DFT results

r2SCAN meta-GGA predicts that the Mn_Cu-H_i pair in copper (Cu) (space group Fm-3m) (108-site supercell, pair separation 1.80 Å, 3 common host neighbors, H coordinated by 3 Cu) has a change in total relaxation volume on association of the two defects of 1.0 Å³, a maximum host-atom displacement of 0.13 Å, a partial charge on manganese from Bader analysis of 0.76 e, a d_min(Mn-Cu) of 2.53 Å, a distance of the manganese atom from its nominal lattice position of 0.04 Å and a partial charge on hydrogen from Bader analysis of -0.33 e.